Computed values

Formula  Symmetry  System  Theory  Computed band gap E$_{g}$ [eV]  experimental value
CoSnBr$_{5}$F  P2$_{1}$  -  r2SCAN  1.60  -
intermetallic Na$_{2}$MgSn  P6$_{3}$/mmc  -  HSE06  0.27  -
Ir$_{2}$SbAsTe$_{2}$  P2$_{1}$  -  HSE06  1.15  -
LiNi2AlO6  C2/m  -  HSE06  2.71  -
δ-aluminium oxide hydroxide  Pmn2$_{1}$  -  HSE06  7.90  -
divanadium hydride  P4/nmm  -  PBE  0.00  VH0.5 (alloy): band gap = 0 eV (a metal, no gap)
LiLa2TaO6  I4/m  -  HSE06  5.09  -
Sr3TeS2  P-3m1  -  DD-r2SCANH with spin-orbit coupling  2.81  -
NaCu$_{3}$Te$_{2}$ (sodium copper telluride)  R$\bar{3}$m  -  HSE06+D3  1.33  -
CsMo$_{3}$Te$_{3}$ (cesium molybdenum telluride)  P6$_{3}$/m  -  r2SCAN+rVV10  0.00  -
NaAuBr$_{4}$ (sodium gold bromide)  P$\bar{1}$  -  r2SCAN+rVV10  1.22  -
KCuH$_{2}$ (potassium copper hydride)  I4/mcm  -  HSE06  1.28  -
KCdSb (potassium cadmium antimonide)  P4/nmm  -  HSE06  0.34  -
Lu$_{3}$YAl$_{4}$O$_{12}$ (lutetium yttrium aluminum oxide)  Pm  -  DD-r2SCANH with spin-orbit coupling  9.07  -
RbKLuYO$_{4}$  Pmma  -  HSE06  5.35  -
intermetallic LuPb$_{2}$  I4/mmm  -  r2SCAN  0.00  -
CuBeBSe$_{3}$  C222  spin polarization neglected  HSE06  2.08  -
NaCrH$_{4}$ (sodium chromium hydride)  P2$_{1}$  -  HSE06  3.78  -
KAg$_{3}$O$_{2}$ (potassium silver oxide)  Ibam  -  HSE06  1.75  -
Li$_{3}$ScO$_{3}$ (lithium scandium oxide)  Pm$\bar{3}$m  -  HSE06  3.50  -
(NH4)2B4O7·H2O  C2  -  HSE06  5.30  -
Rb$_{2}$CdPdCl$_{6}$ (rubidium cadmium palladium chloride)  Fm$\bar{3}$m  -  r2SCAN+rVV10  0.20  -
Mn$_{2}$Mo$_{3}$O$_{11}$ (manganese molybdenum oxide)  C2  -  r2SCAN+U  2.29  -
CaMg3I8  P-3m1  -  HSE06  4.28  -